compound	system	method	shortest Mg-Mg distance within the cluster [Å]	shortest distance to a surface Al atom [Å]	net Hirshfeld spin moment on the cluster [μB]	adhesion energy against the free cluster frozen in this shape (positive if bound) [eV]
Mg cluster with 4 atoms on Al(111)	lowest-energy non-flat-lying structure	r2SCAN+rVV10	2.98	2.81	0.3	3.58